1. zinc blende GaN, (110) surface, 9.7 Å thick: HSE06@PBE ionization potential 6.65 eV [expt.: GaN (P63mc): ionisation energy = 7.5 eV (p-type; sum of electron affinity and band gap)]